Calculated properties

r2SCAN+rVV10 gives Sr2BiI [R-3m, rhombohedral] a highest ²⁰⁹Bi NQR frequency of 23.1 MHz.
Boltzmann equation in PET-MAD (on a structure that the potential relaxed and DFT didn't) predicts that K4CdP2 [R-3m, rhombohedral] (temperature: 300) has a mean free path above which phonons carry half of the heat at 300 K (Boltzmann transport, machine-learned potential) of 15.7 nm.
r2SCAN+rVV10 predicts that Cs2HfF6 [P-3m1] (remark: without LO-TO splitting) has a highest phonon wavenumber at q = 0 (without LO–TO splitting) of 586 cm⁻¹.
r2SCAN predicts that ZrGeO4 [I41/a] has a mass per unit volume of 6.02 g/cc, an E_compound − E_competing phases of -15 meV/atom and a cohesive energy per atom of 6.29 eV per atom.